Calculated properties

Compound; Space group; Method; Lattice constant a [Å]; Lattice constant c [Å]
FeRhCo2; I-4m2; DFT-r2SCAN; 3.660; 7.255